Task: estimate the r2SCAN on r2SCAN+rVV10 geometries result for a Mg atom (in C5H5Mg; bonded to 2 C, and to 3 N and Si of the surface) of reacted MgCp2 (split into C5H5Mg (on N and Si) and C5H5 (on Si)) on adsorbate-free β-Si3N4(0001) (adsorption density 0.67 nm⁻²) (remark: the surface is metastable, as it has a lower form; other products may be lower).
Answer: Q_Bader of Mg (ground state) 1.64 e, Bader charge of Mg with the core hole (hole charge included) 2.10 e and gain in QTAIM electron population of the adsorbate due to the core hole (exaggerates the charge transfer) 0.35